TiGeSi, (010) film, about 9 Å thick (on the ordered crystal's own axes), with Pd for the outermost Ge
functional: PBEsol
electronic DOS in a window of about ±0.2 eV centered on the Fermi energy: 0.696 states/eV per atom

(100)-oriented PtZrGe2 surface (Pmn2_1, No. 31), 4.1 Å slab
functional: PBE
electronic DOS in a window of about ±0.2 eV centered on the Fermi energy: 0.547 states/eV per atom

hcp Ru (P63/mmc), (10-10) surface, 14.1 Å film
functional: LDA
electronic DOS in a window of about ±0.2 eV centered on the Fermi energy: 1.214 states/eV per atom

alpha-Ga
functional: rSCAN
electronic DOS in a window of about ±0.2 eV centered on the Fermi energy: 0.201 states/eV per atom
average Fermi velocity: 7.862 10⁵ m/s

hexagonal close-packed Re
functional: r²SCAN
electronic DOS in a window of about ±0.2 eV centered on the Fermi energy: 0.737 states/eV per atom

WGeSi, (001) film, about 12 Å thick ({101} on the underlying tetragonal axes), with Ta for the outermost Ge
functional: PBEsol
electronic DOS in a window of about ±0.2 eV centered on the Fermi energy: 0.460 states/eV per atom

VPtNi (Imm2), (100) surface, 6.6 Å film
functional: PBEsol
electronic DOS in a window of about ±0.2 eV centered on the Fermi energy: 1.177 states/eV per atom

ZrTi2 (P6/mmm), (10-10) surface, 12.1 Å film
functional: PBEsol
electronic DOS in a window of about ±0.2 eV centered on the Fermi energy: 1.443 states/eV per atom